Computed values

* V3Cr2 (I4/mmm): PBEsol C33 366.7 GPa, C44 15.17 GPa, Poisson's ratio (Voigt–Reuss–Hill average) 0.421
* Ta2WMoP4 (P-6m2), neutral P vacancy defect (VP) (next to 3 Mo and 3 Ta), supercell size: 32 atoms: HSE06 density of electronic states g(E) within roughly 0.4 eV on either side of the Fermi level 0.388 states/eV per atom